AgC₂O₂ (space group P2₁/c, #14), substitutional phosphorus on the carbon site (site 2 of 2), doped with 6.25% phosphorus | HSE06 (remark: doubtful) | theoretical largest spacing between adjacent energy levels near the Fermi level 1.514 eV
Y5SbSe4 (space group C2/m), Br substituting for Se (site 2 of 2), 1 in 20 | r2SCAN | length of lattice vector a 7.196 Å | cell length b 20.65 Å | length of lattice vector c 4.155 Å | average distance from the dopant site to its 6 nearest neighbors 3.131 Å | relative change in volume per atom 0.479 %